RPBE + harmonic transition-state theory on rescaled r2SCAN geometries and vibrations predicts that Cl hopping between interstitial positions in ZrSi$_2$ (zirconium disilicide) [Cmcm, no. 63] (Cl on the Si site with that atom kicked out in the ground state, along the fastest diffusion direction, [100], at 1 bar Cl$_2$, assuming a dilute solution and no compound formation) (remark: not checked against measurements; one saddle of the network is mostly a move of host atoms, with an assumed prefactor; reaching this path from the most stable site may cost more) has a base-10 logarithm of the permeability in atoms per meter per second at 100 °C of -53.2, a base-10 logarithm of the permeability in atoms per meter per second at 400 °C of -21.7 and a base-10 logarithm of the permeability in atoms per meter per second at 800 °C of -7.0.
rev-vdW-DF2 predicts that the cyclo[CH(SiI$_3$)CHCHCHCH](ad) → C5H5(ad) + SiI$_3$(ad) step on the Si termination of hexagonal MoSi$_2$(10-11) (remark: not checked against measurements; the surface itself rearranges; an adsorbate has partly split) has a ΔE of reaction with adsorbates at infinite separation of -0.43 eV.
optB88-vdW//rev-vdW-DF2 gives adsorbed H atom on the Si-terminated (112) surface of tetragonal WSi$_2$ carrying 4.8 preadsorbed CH$_3$ per nm² (simulation cell of 1.24 nm² in the surface plane) (remark: the same calculation in rev-vdW-DF2 missed its lab check on clean surfaces) a formation energy with H$_2$(g) as the reference state of -0.32 eV and an E$_{ads}$ − E$_{ads}$(clean surface), positive if weaker of 0.26 eV.
GGA-PBEsol gives orthorhombic (oIII, Pca2_1) ZrO$_2$ with 1.56% of its oxygen sites left vacant without charge compensation (biaxially strained (+2%) (001) film, Zr$_{32}$O$_{63}$ cell, single-domain reversal with O anions crossing the cation planes, through the Pbcm structure) (remark: the same calculation in r2SCAN+rVV10 missed its lab check; real films switch at far lower fields) an intrinsic coercive field for forward switching, from the steepest slope of the energy path of 12.9 MV/cm and an intrinsic coercive field from the maximum slope of the switching path, backward of 12.9 MV/cm.
HSE06 on r2SCAN geometries gives heavily Si-doped InN (P6₃mc) at a doping level of 8.9×10²⁰ cm⁻³ (2.78% of In replaced) (periodically doped with neutral impurities, r2SCAN cell parameters from before doping, excluding SOC) (remark: not checked against measurements) an ε$_F$ − ε$_c$ for the undoped host with a jellium background at matched electron concentration of 1.596 eV.
HSE06 on r2SCAN geometries predicts that an O atom (neighbours Ga at 1.92 Å (which has 4 O), Zn at 1.98 Å (4 O), In at 2.13 Å (5 O), Ga at 2.17 Å (5 O); 2.05 Å from the defect) at an O vacancy with one H 3.4 Å away (charge 0; as H on metal; the missing O was bonded to 2 In and 2 Ga; the metals nearest to the vacant site are In at 2.2 Å, In at 2.3 Å, Zn at 2.4 Å, In at 2.7 Å and Ga at 3.2 Å) in amorphous phase of In-Ga-Zn-O with 2:3:1 cation stoichiometry (remark: a learned potential made the glass; this form is never the stable one in HSE06) has a s-like net spin within the atom's PAW radius of 0.006 electrons and a p spin population ρ$_p$ inside the atom's PAW sphere of 0.026 electrons.
r2SCAN molecular dynamics predicts that a struck F lattice atom in AlF$_3$ (aluminium fluoride) (176-atom α-AlF$_3$ supercell at 0 K, knock-on atom bonded to 2 Al, direction [-0.81 -0.19 1 0.1], angle to nearest bond 79°, miss distance 0.8 Å at the F atom 3.3 Å ahead) has a highest kinetic energy reached by any atom except the primary knock-on atom after a recoil of 11.9 eV of 1.8 eV, a highest kinetic energy reached by any atom except the primary knock-on atom after a recoil of 14.3 eV of 2.9 eV, a highest kinetic energy reached by any atom except the primary knock-on atom after a recoil of 17.2 eV of 4.3 eV, a highest kinetic energy reached by any atom except the primary knock-on atom after a recoil of 20.6 eV of 6.0 eV, a highest kinetic energy reached by any atom except the primary knock-on atom after a recoil of 24.8 eV of 8.1 eV and a highest kinetic energy reached by any atom except the primary knock-on atom after a recoil of 29.7 eV of 10.3 eV.
HSE06 on r2SCAN+rVV10 geometries gives P21/c Hf$_{0.75}$Zr$_{0.25}$O$_2$ with 12.5% of the cations replaced by La, charge-balanced by O vacancies at 3.12% site concentration (zero pressure, one Hf$_{21}$Zr$_7$La$_4$O$_{62}$ SQS) (remark: not checked against measurements) a highest occupied level relative to that of the polar Pca2_1 phase, aligned at the anions of -0.02 eV and a CBM position referenced to the CBM of the polar Pca21 phase, using anion alignment of -0.39 eV.
r2SCAN on HSE06 geometries predicts that a defect pair of interstitial Na and Ge substituting for Si (Na$_{i}$–Ge$_{Si}$) in α-quartz silica (charge 0, spin 1/2, about C1 symmetry, nucleus: O with 2 Si at 1.61 Å, 3.63 Å from the atom with the most spin) (remark: this charge is never the stable one) has an e²qQ/h for ¹⁷O of -5.21 MHz and a Voronoi spin population of the atom of 0.019 electrons.
ωB97M-V/SMD//B3LYP-D4 predicts that the second transition state in the aqueous cleavage of the Si-O bond of Si(CH3)(OH)2-OSiH3 (a cluster model of a low-k organosilicate) by water (helped by acetic acid) (3 further explicit waters, etchant at 1 mol/L, associative path; at this point: Si-O breaks and 2 H transfers) has a Si–O(leaving group) Wiberg bond index of 0.38, a net atomic charge of the silicon centre from intrinsic atomic orbitals of 1.79 e and a partial charge on the leaving oxygen from intrinsic atomic orbital analysis of -0.90 e.
transition-state theory with Eckart tunneling on ωB97M-V//ωB97X-D3(BJ) gives the gas-phase protolysis TiH(CH3)Cp2 + H2 → TiH2Cp2 + CH4 (remark: this method missed its lab check on rates; part of the path wasn't followed, so the barrier may be higher) a log10 of the per-collision reaction probability at 100 °C in the high-pressure limit of -11.3, a log10 of the per-collision reaction probability at 200 °C in the high-pressure limit of -10.0, a log10 of the per-collision reaction probability at 300 °C in the high-pressure limit of -9.1 and a log10 of the per-collision reaction probability at 400 °C in the high-pressure limit of -8.5.
transition-state theory with Eckart tunneling on ωB97M-V//ωB97X-D3(BJ) predicts that the gas-phase silylation Ir(hfac)(CO)2 + Si2H6 → Ir(SiH3)(CO)2 + SiH3OC(CF3)(CHC(CF3)(O)) (hfac: hexafluoroacetylacetonate) (remark: not checked against measurements) has a log10 of the per-collision reaction probability at 100 °C in the high-pressure limit of -15.6, a log10 of the per-collision reaction probability at 200 °C in the high-pressure limit of -13.5, a log10 of the per-collision reaction probability at 300 °C in the high-pressure limit of -12.1 and a log10 of the per-collision reaction probability at 400 °C in the high-pressure limit of -11.1.
GGA-PBEsol gives the band of the Si-Cl stretch of Cl bonded to Si (one mode per cell) at the reacting site after the step SiH3Cl(g) → SiH2Cl* + H* (at neighbouring atoms of two dimers in one row (bare Si and bare Ge)) on clean Si(001)-2×1 (2.4 nm² cell) (remark: the product may have lower forms) a ⟨d⟩ of the stretching bonds of 2.064 Å.
LDA gives polar orthorhombic (Pca21) ZrO$_2$ with Ga on 3.12% of the cation sites and V on 3.12% of the cation sites (zero external stress, single Zr$_{30}$GaVO$_{64}$ SQS cell, concerted ferroelectric switching via tetragonal geometry) (remark: not checked against measurements) a ferroelectric switching barrier of 21.2 meV per formula unit, a total energy change on polarization reversal with the dopant configuration frozen of 3.2 meV per formula unit and a c-axis spontaneous polarization, half the polarization change on switching of 50.6 μC/cm2.
ωB97M-V/SMD//B3LYP-D4 predicts that the second intermediate in the aqueous cleavage of the Si-H bond of Si(OH)3-H by water (helped by NH3) (3 further explicit waters, etchant at 1 mol/L, associative path; at this point: with the bond broken and a new group on the center) has a net atomic charge of the silicon centre from intrinsic atomic orbitals of 1.93 e and a partial charge on the leaving hydrogen from intrinsic atomic orbital analysis of -0.54 e.
r2SCAN+rVV10 predicts that the band of the rock of CH3 bonded to Sn (the higher in wavenumber of 2 such; 3 modes per cell) at the reacting site before the step O-SnMe3* + H2O → O-SnMe2(OH)* + CH4 (earlier: SnMe4 binds at O-H and loses Me as CH4) on a-InGaZnO$_4$ (6.9 OH/nm²) (lateral cell size 1.2 nm²) (remark: not checked against measurements; one small patch, and a learned potential made the glass) has an integrated IR absorption intensity per cell, polarised along the surface normal of 26 km/mol.
harmonic transition-state theory on r2SCAN+rVV10//rev-vdW-DF2 gives the decomposition of MoO$_2$Cl$_2$* to MoOCl$_2$* + O* over silicon-terminated Mo$_3$Si(110) with preadsorbed iodine (5.9 atoms/nm²) (simulation cell of 1.35 nm² in the surface plane) (remark: the same calculation in rev-vdW-DF2 missed its lab check on clean surfaces' barriers; the barrier may be far too high, as the path may not begin at the reactant's lowest pose; the saddle has no imaginary mode on a rigid slab; the layer rearranges into a higher form than its reference, and a lower one may exist; may be too fast, as any rise to the separated fragments isn't counted) a 200 °C forward rate constant, log10(k/s⁻¹) of 6.3, a 300 °C forward rate constant, log10(k/s⁻¹) of 7.3, a 400 °C forward rate constant, log10(k/s⁻¹) of 8.1 and a log10(s$_r$) at 300 °C, with s$_r$ the reactive sticking coefficient without blocking by the layer of -5.0.
PBE0-D3(BJ)/SMD//B3LYP-D4 gives aqueous-phase scission of the silicon–oxygen bond in SiF$_3$-OSiH$_3$ (a molecular model for SiO$_2$) by H$_3$PO$_4$ (1 M etchant, 6 more waters treated explicitly, associative channel) (remark: this method missed its lab check; the change with temperature is unreliable) a log10 of the reaction rate per bond in 1/s from the Eyring equation at 80 °C with 1 M etchant of 3.9 and a log10 of the reaction rate per bond in 1/s from the Eyring equation at 160 °C with 1 M etchant of 3.5.
rev-vdW-DF2 predicts that the reaction Ru(hfac)2(CO)2* → Ru(CF3C(O)CC(CF3)O)(hfac)(CO)2* + H* on Ru(0001) precovered with 15.7 Zn per nm² (1.59 nm² cell, hfac: hexafluoroacetylacetonate) (remark: this method missed its lab check on clean surfaces' barriers; the barrier may be too high, as the path starts above the reactants' lowest state; the clean surface was searched harder than the layer; it binds differently on the clean surface) has a transition-state destabilisation relative to the clean surface, both energies referenced to the gas (positive = less stable) of 4.28 eV.
ωB97M-V/SMD//B3LYP-D4 gives the fourth intermediate in the aqueous cleavage of the Si-N bond of Si(NH2)2(OH)-NHSiH3 (a cluster model of silicon nitride) by OH⁻ (6 further explicit waters, etchant at 1 mol/L, associative path; at this point: adduct) a Si–N(leaving group) Wiberg bond index of 0.37, a net atomic charge of the silicon centre from intrinsic atomic orbitals of 1.75 e and a partial charge on the leaving nitrogen from intrinsic atomic orbital analysis of -0.93 e.
LAK on r2SCAN geometries predicts that a Zn atom (bonded to 4 O at 1.99 to 2.06 Å) in amorphous In-Ga-Zn oxide (In:Ga:Zn = 1:1:4) (defect-free, quenched sample 6) (remark: such values missed their lab check; a learned potential made the glass) has a C_Q(⁶⁷Zn) of -15.2 MHz.
HSE gives oxygen vacancy (V_O) in the vicinity of the SiO$_2$/Si(110) interface (distance to interface 1 = 4.3 Å, in a-SiO$_2$, Si coordination number 2) (remark: one site in one model; shallow levels aren't counted) a q for all E$_F$ within the Si band gap of 0.00 e.
rev-vdW-DF2 gives the reaction SiH$_3$Cl* → SiH$_3$* + Cl* on Ru/Si-terminated CsCl-type RuSi(110) precovered with 7.2 Cl per nm² (simulation cell of 0.97 nm² in the surface plane) (remark: this method missed its lab check on clean surfaces' barriers; the saddle has no imaginary mode on a rigid slab; the surface itself rearranges; the layer rearranges into a higher form than its reference, and a lower one may exist) a reverse barrier height, E$_b$,rev, from products at infinite separation on the surface of 0.53 eV, a TS energy vs. gas-phase reactant of 0.08 eV and a transition-state destabilisation relative to the clean surface, both energies referenced to the gas (positive = less stable) of 0.96 eV.
PBEsol ΔSCF on r2SCAN+rVV10 geometries gives a C atom (in C5H5; bonded to H and 2 C, and to Si of the surface) of reacted MgCp2 (split into C5H5Mg (on N and Si) and C5H5 (on Si)) on bare (0001) face of beta-Si$_3$N$_4$ (coverage 0.67 × 10¹⁴ cm⁻²) (remark: not checked against measurements; the surface is metastable, as it has a lower form; other products may be lower) a ΔBE(C 1s) vs. C bonded to H, 2 C and Mg in MgCp2(g) of -0.43 eV.